Simulation summary

La2CrO2Br4 (P21) was studied in r2SCAN+U, where its calculated Eg equals 1.71 eV.
Within r²SCAN, Ni6Fe3Si3O16 (R3m) is found to have a volume per atom of 9.6 A^3/atom.